Simulation summary

crystal; symmetry; system; method; VBM depth below vacuum [eV]
VO; Pmmn; (010) surface; r2SCAN+U; 2.13
ordered Sn0.5Si0.5O2; I-4; (100) surface; DFT-r2SCAN; 8.31
Sr2PBr; R-3m; (0001) surface; r2SCAN+rVV10; 4.52
TlSe-type In0.5Ga0.5Se; -; (110) surface; r2SCAN+rVV10; 4.67